When bismuth oxyselenide (Bi2O2Se) [I4/mmm, #139] (+1.2% [100]/[001] shear strain) is calculated with optB88-vdW, the strain energy is 0.156 meV per atom and the σ_shear is 0.261 GPa.